{"compound": "beta-Si3N4", "system": "defect pair of a Hf atom occupying a Si lattice site and a Ge atom occupying a Si lattice site (HfSi–GeSi), charge -1, spin 1/2, about C1 symmetry, nucleus: Si with 4 N at 1.72 to 1.74 Å, 4.61 Å from the atom with the most spin", "method": "hybrid DFT (HSE06)", "remark": "this charge is never the stable one", "atomic spin population (Voronoi partitioning) [electrons]": 0.020, "s-orbital spin population in the atom's PAW sphere [electrons]": 0.007, "atomic p spin population ρ_p (PAW sphere) [electrons]": 0.010, "d contribution to the site's PAW-sphere spin magnetisation [electrons]": 0.002}